Computed values

r2SCAN run on orthorhombic Lu₂MgSe₄ [Pnma, no. 62] finished: atomic volume = 25.1 Å3/atom
r2SCAN+U run on orthorhombic Sr₂Pb₂CuFeO₆ [Pmc2₁, no. 26] finished: formation energy = -1.94 eV atom⁻¹
HSE06 run on hexagonal SrGaAsO [P6₃mc, no. 186] finished: computed band-gap energy = 2.15 eV
r2SCAN run on Ba4Y2O7 [P21/c] finished: formation energy = -3.12 eV atom⁻¹
r2SCAN+D4 run on monoclinic ScSbSe₃ [P2₁/m, no. 11], (001) face finished: ionization potential = 5.47 eV
RPBE run on orthorhombic NbCoB₂ [Pnma, no. 62], (210) face finished: RPBE adsorption energy of N = -1.02 eV
r2SCAN run on monoclinic Na₃Zn₂SbO₆ [C2/m, no. 12], (131) face finished: surface energy σ = 0.82 J m-2
r2SCAN+rVV10 run on wurtzite-derived Mg₂PN₃ finished: formation energy = -1.18 eV atom⁻¹
r2SCAN run on orthorhombic Sc₂TiN₃ [Immm, no. 71], (130) face finished: surface energy σ = 1.38 J m-2
r2SCAN run on triclinic Ni₃ZnSi₂ [P1, no. 1] finished: shear modulus G = 78 GPa, Young's modulus E = 205 GPa
r2SCAN run on hexagonal GdMgIn [P-62m, no. 189], (11-21) face (remark: on the GdIn side of (11−21), next to Gd and In) finished: r2SCAN activation energy for dissociation of adsorbed N₂ = 0.89 eV, dissociative chemisorption energy of N₂ with fragments on neighbouring sites at the r²SCAN level = -2.08 eV
r2SCAN run on rhombohedral In₃Se₄ [R-3m, no. 166] finished: bulk modulus B0 = 29 GPa
PBEsol run on PuCo2B2 [I4/mmm] finished: largest atom-resolved magnetic moment = 4.45 μB, net magnetization = 0.98 T, absolute DOS spin polarization at EF = 79 %, energy gain of the FM state over the most stable alternative spin configuration = 39 meV per magnetic atom
r2SCAN run on tetragonal MgNi₂O₄ [I4₁/amd, no. 141] finished: atomic volume = 9.9 Å3/atom
r2SCAN+rVV10 run on Mg3TeO6 [R-3] finished: CBM effective mass = 0.45 mₑ
G₀W₀@r2SCAN (with r2SCAN's spin-orbit coupling added) run on monoclinic Zr₅Ti₇O₂₄ [Pc, no. 7] finished: computed G0W0+SOC direct band gap = 5.05 eV, computed difference between the direct and fundamental band gaps (G0W0+SOC) = 0.01 eV